Crystal, Space group, Case, Theory, Remark, Result
Sn2Pb3S3Se2, Cm, "neutral sulfur on the selenium site (next to 3 Pb and 3 Sn), 30-atom cell, from the pure elements", PBEsol, -, formation energy E_f 0.0 eV
Bi2Hg13Se9Te6, Cm, middle pair, PBEsol, doubtful, energy of the pair relative to the two isolated defects 0.173 eV
CoRu2 (0001), P-3m1, 12.6 Å film, HISS, -, DOS within ~0.2 eV of EF 0.511 states/eV per atom; near-EF spin polarization -30.68 %; largest local magnetic moment (spin contribution) 2.180 μB
Ca2Ag, P-62m, "(10-10) surface, 14.1 Å film", r²SCAN, -, avg. NN distance rNN 3.102 Å; slab thickness d between the centres of the outermost atoms 12.72 Å; shortest interatomic distance 2.931 Å
AlGaCo2Ir2Ti2, P-4m2, "neutral cobalt on the titanium site (site 2 of 2), 32-atom cell, from the pure elements", PET-OMat-S (machine-learned potential), -, formation energy E_f 2.1 eV
Mo2TiSi2C5, R3m, "substitutional indium impurity at the titanium site, 1 in 4", r²SCAN, -, DOS within ~0.4 eV of EF 0.351 states/eV per atom
Fe2MnGe3, Cmmm, "substitutional aluminum impurity at the germanium site (site 2 of 2), 1 in 18", r²SCAN, -, lattice parameter a 4.972 Å; cell length b 8.664 Å; cell parameter along the c axis 4.119 Å; ⟨d⟩ from the doped site to its 6 NNs 2.540 Å; ΔV_atom/V_atom -0.209 %
TlSbO4 (010), Cmmm, 10.8 Å film, HSE06, -, E_vac − E_CBM 6.9 eV